Simulation summary

Crystal; Symmetry; System; Functional; Remark; Surface energy per unit area [J/m^2]
ZrMoGe; Pnma, No. 62; (001) facet, 4.1 Å film; r2SCAN+SOC; doubtful: it includes the strain energy of another functional's geometry; 2.31